formula, symmetry, case, theory, remark, result
monoclinic HfO2, P21/c, "Ca on Hf's site, charge -1, spin 1/2, about C1 symmetry, nucleus: Hf with 7 O at 2.04 to 2.20 Å, 2.09 Å from the atom with the most spin", PBEsol on HSE06 geometries, this charge is never the stable one, Voronoi atomic spin population ρ -0.013 electrons
β-carborundum, -, "Ru_Si defect, 3C polytype, charge +1, spin 1/2, about D2d symmetry, nucleus: Si with 4 C at 1.88 to 1.90 Å, 3.12 Å from the atom with the most spin, mean of 8 alike", HSE06 hybrid DFT, -, Voronoi atomic spin population ρ 0.005 electrons; s-orbital spin population in the atom's PAW sphere 0.001 electrons; p-orbital spin population in the atom's PAW sphere 0.003 electrons
m-zirconium oxide, -, "Nb_Zr–H_i, charge -1, spin 1/2, about C1 symmetry, nucleus: O with 3 Zr at 2.15 to 2.20 Å, 1 H at 2.26 Å and 1 Nb at 2.26 Å, 2.26 Å from the atom with the most spin", r2SCAN on HSE06 geometries, -, Voronoi atomic spin population ρ 0.015 electrons
ordered Hf0.5Zr0.5O2, "Pc, monoclinic", "F_O–Sc_Hf, polar orthorhombic phase, Hf and Zr in alternate (001) planes, charge +1, spin 1/2, on the O site with 2 Hf and 1 Zr at a mean 2.11 Å, about C1 symmetry, nucleus: Hf with 7 O at 2.02 to 2.26 Å, 3.18 Å from the atom with the most spin", HSE06 hybrid DFT, "a lower, rearranged state exists", Voronoi atomic spin population ρ -0.004 electrons; atomic d spin population ρ_d (PAW sphere) -0.004 electrons